hexagonal InAs (#186), constrained to the InP lattice by LDA => mean distance to the closest neighbouring atom 2.520 angstrom, As-site bond length averaged over the 4 nearest neighbours 2.521 angstrom
tetragonal AlRu₂Ta (#123), uniaxial strain ∥ [100]: -1.5% by PET-OMAD-S (machine-learned potential) => volume 14.2 Å³ per atom